formula & system & method & remark & result \\
\hline
amorphous SiO$_{2}$ film surface with an areal OH density of 4.1/nm² & reaction O-H* + Hf(NEtMe)4 → O-Hf(NEtMe)3* + HNEtMe (Hf(NEtMe)4 = tetrakis(ethylmethylamido)hafnium) at a full inhibitor layer of butylphosphonic acid (bound by BuPO3H2 + OH* → PC4H10O3* + H2O; 3.4 per nm²), surface cell area 1.45 nm² & HSE06-D3(BJ)//r2SCAN+rVV10 & not checked against measurements; from a constrained structure, not a true saddle; one patch of a glass that a learned potential made; the slab has a lower form & ΔE$_{TS}$ (vs. separated reactants) 4.80 eV; activation barrier relative to the adsorbed state 5.81 eV \\
bare Ru(0001) & reaction [C4H9S]* + Ta(NMe2)5 → NMe2* + [C4H9S]Ta(NMe2)4 (Ta(NMe2)5 = pentakis(dimethylamido)tantalum) at a full inhibitor layer of butanethiol (bound by BuSH → C4H9S* + ½ H2; 5.7 per nm²), 1.57 nm² cell & rev-vdW-DF2//r2SCAN+rVV10 & not checked against measurements; a surface atom is drawn up, over an unknown barrier; an inhibitor lifts off the surface, over an unknown barrier; from a constrained structure, not a true saddle & ΔE$_{TS}$ (vs. separated reactants) 8.10 eV; activation barrier relative to the adsorbed state 8.66 eV \\
amorphous Si3N4 with 4.3 NH2 and 4.3 NH per nm² & reaction Mo(CO)6 → Mo(CO)5* + CO at a full inhibitor layer of 2,2,6,6-tetramethyl-3,5-heptanedione (enol) (bound by Hthd + NH2* → C11H19O2* + NH3; 1.7 per nm²), 1.16 nm² cell & HSE06-D3(BJ)//r2SCAN+rVV10 & not checked against measurements; from a constrained structure, not a true saddle; its edge-sharing tetrahedra may be unusually reactive; one patch of a glass that a learned potential made; the slab has a lower form & ΔE$_{TS}$ (vs. separated reactants) 5.38 eV; activation barrier relative to the adsorbed state 5.83 eV; change in transition-state energy due to the inhibitor (inhibited − uninhibited, most favorable site on each) 4.89 eV \\
bare W(110) & reaction SiH3(NiPr2) → SiH2(NiPr2)* + H* (SiH3(NiPr2) = (diisopropylamino)silane) at a full inhibitor layer of (dimethylamino)trimethylsilane (bound by SiMe3(NMe2) → SiC5H14N* + ½ H2; 2.0 per nm²), 1.48 nm² cell & r2SCAN+rVV10 & not checked against measurements; an unconfirmed saddle; the inhibitors move aside, over an unknown barrier & ΔE$_{TS}$ (vs. separated reactants) -1.90 eV \\